Relaxed structures from a DFT study of a free-standing 0.74 nm diameter [0001] nanowire of Re (P63/mmc); 13 atoms per repeat

They can include metastable forms, forms that only their symmetry keeps from distorting, and reference structures, such as a clean host or a free molecule. Many lattices were held, and may come from another functional.

A wire (13 Re atoms), relaxed in PBEsol:
13
Lattice="4.462 0 0 0 17.4 0 0 -8.7 15.0688" pbc="T F F"
Re 3.346 4.35 4.561
Re 1.115 3.15 5.213
Re 1.115 5.55 5.213
Re 3.346 2.972 6.739
Re 3.346 5.728 6.739
Re 1.116 4.35 7.534
Re 1.115 1.74 7.656
Re 1.115 6.96 7.656
Re 3.346 1.775 9.021
Re 3.346 6.925 9.021
Re 3.346 4.35 9.126
Re 1.115 2.94 9.734
Re 1.115 5.76 9.734

A wire (13 Re atoms), relaxed in r2SCAN:
13
Lattice="4.462 0 0 0 17.4 0 0 -8.7 15.0688" pbc="T F F"
Re 3.346 4.35 4.547
Re 1.115 3.155 5.2
Re 1.115 5.545 5.2
Re 3.346 2.97 6.738
Re 3.346 5.73 6.738
Re 1.115 4.35 7.534
Re 1.115 1.731 7.667
Re 1.115 6.969 7.667
Re 3.346 1.762 9.028
Re 3.346 6.938 9.028
Re 3.346 4.35 9.128
Re 1.115 2.926 9.736
Re 1.115 5.774 9.736

A wire (13 Re atoms, net moment 2 μB), relaxed in r2SCAN:
13
Lattice="4.462 0 0 0 17.4 0 0 -8.7 15.0688" pbc="T F F"
Re 3.346 4.35 4.549
Re 1.115 3.152 5.202
Re 1.115 5.548 5.202
Re 3.346 2.965 6.735
Re 3.346 5.735 6.735
Re 1.115 4.35 7.534
Re 1.115 1.731 7.663
Re 1.115 6.969 7.663
Re 3.346 1.765 9.027
Re 3.346 6.935 9.027
Re 3.346 4.35 9.133
Re 1.115 2.929 9.738
Re 1.115 5.771 9.738
